Sc6NiZn5 (Cmmm), (010) surface, 13.9 Å thick layer by r2SCAN+rVV10 => surface energy σ 1.60 J m⁻²
CdHgSSe (Pmn2_1), (100) surface, 8.5 Å thick layer by GGA-PBEsol => surface energy σ 0.24 J m⁻²
LaInPo2 (Amm2), (010) surface, 8.9 Å thick layer by PET-MAD-S 1.6 (machine-learned potential) => surface energy σ 0.56 J m⁻²
Ta4GaAlC2 (P-6m2), (11-20) surface, 6.2 Å thick layer by r2SCAN+D3(BJ)-ATM => surface energy σ 3.06 J m⁻²
Y2SnC (P6_3/mmc), (11-20) surface, 9.0 Å thick layer by LDA (remark: doubtful: it includes the strain energy of another functional's geometry) => surface energy σ 1.39 J m⁻²
Y6ZnSe5 (C2/m), (010) surface, 6.1 Å thick layer by LDA (remark: doubtful: it includes the strain energy of another functional's geometry) => surface energy σ 1.13 J m⁻²
HgIn2PbCl4 (C2/m), (010) surface, 6.5 Å thick layer by PET-OMat-S (machine-learned potential) => surface energy σ 0.17 J m⁻²
YHfNi (P4/nmm), (101) surface, 14.6 Å thick layer by r²SCAN => surface energy σ 1.68 J m⁻²
ordered AlP0.8Sb0.2 (I-4), (100) surface, 13.3 Å thick layer by rev-vdW-DF2 (remark: doubtful: it includes the strain energy of another functional's geometry) => surface energy σ 1.47 J m⁻²
ZrRu2Si2 (I4/mmm), (100) surface, 6.1 Å thick layer by vdW-DF2 (remark: doubtful: it includes the strain energy of another functional's geometry) => surface energy σ 1.80 J m⁻²
Ta3Ru4Al (R-3m), (11-20) surface, 8.7 Å film by GGA-PBEsol => surface energy σ 2.46 J m⁻²
AcOBr (P4/nmm), (100) surface, 8.5 Å film by r2SCAN+D3(BJ)-ATM => surface energy σ 0.80 J m⁻²